Computed values

Calculations on ordered In$_{0.75}$Ga$_{0.25}$Te (space group R$\bar{3}$m) with GGA-PBEsol (remark: without LO-TO splitting) yield a highest-frequency Γ mode without LO–TO splitting of 129 cm⁻¹.
With GGA-PBEsol, we obtain for a cadmium dopant on an indium site in Pu$_2$Pt$_2$In (space group P4/mbm) (1 in 6) (remark: not the ground state) a DOS within ~0.4 eV of E$_F$ of 2.710 states/eV per atom, a spin polarization near the Fermi level of 79.51 %, a net spin magnetization integrated over the cell of 62.41 μB and a largest on-site spin moment of 4.718 μB.
Calculations on Ti$_3$VO$_6$ (space group Pm) with GGA-PBEsol yield a DOS within ~0.4 eV of E$_F$ of 0.448 states/eV per atom, a spin polarization near the Fermi level of -0.78 % and a largest on-site spin moment of 0.177 μB.
With HSE06 hybrid DFT, we obtain for Co substituting for Rh in RhCu2 (space group P-3m1) (1 in 9) a DOS within ~0.4 eV of E$_F$ of 0.373 states/eV per atom, a spin polarization near the Fermi level of -17.54 %, a net spin magnetization integrated over the cell of 4.075 μB and a largest on-site spin moment of 2.297 μB.
Calculations on a molybdenum dopant on a chromium site in V$_2$CrMn (space group P4/mmm) (1 in 8) with r²SCAN+SOC yield a DOS within ~0.4 eV of E$_F$ of 0.611 states/eV per atom.
Calculations on a neutral gallium-on-selenium antisite (site 4 of 7) in a sheet of ordered In$_{0.75}$Ga$_{0.25}$Te$_{0.125}$Se$_{0.875}$ (32-atom cell) with AM05 (remark: doubtful) yield a net spin magnetization integrated over the cell of 0.332 μB and a largest on-site spin moment of 0.089 μB.
Calculations on a neutral vacancy on the selenium sublattice (site 4 of 5) in ordered PbSn$_2$Se$_{2.5}$Te$_{0.5}$ (space group P3m1) (36-atom cell, from the pure elements) with GGA-PBEsol yield a formation energy of 2.03 eV.
Calculations on BaSe$_3$ (space group Cmcm) with GGA-PBEsol yield a B$_0$ of 21 GPa.